DFT results

At the GFN1-xTB (tight binding) level, AlInP2 in Cm shows an energy of mixing from InP and AlP in the P63mc structure of -217.1 meV/atom.